Simulation summary

compound	space group	system	method	remark	result
Ti3Fe	Pm-3n	-	MACE-MPA-0 (machine-learned potential)	-	VRH shear modulus G 27.57 GPa; Hill Young's modulus E_H 77.27 GPa; stiffness matrix element C11 171.3 GPa; stiffness matrix element C12 109.6 GPa; stiffness matrix element C44 25.59 GPa; highest Gamma-point phonon wavenumber of the calculated cell 277.9 cm⁻¹
CaPdCd	Pnma	neutral Ca-on-Cd antisite, 24-atom cell, from the pure elements	PET-OMAD-S (machine-learned potential)	-	ΔE_f 0.33 eV
ordered Ga0.5Al0.5P	R-3m, rhombohedral	(11-20)-oriented surface, t_film = 7.7 Å	PET-OMAD-S (machine-learned potential)	-	surface energy σ 0.98 J m⁻²
Ca2Pd4AlGe3	P-4m2	Pb substituting for Al, 1 in 4	r²SCAN+SOC	doubtful: it includes the strain energy of another functional's geometry	energy of substitution 1.19 eV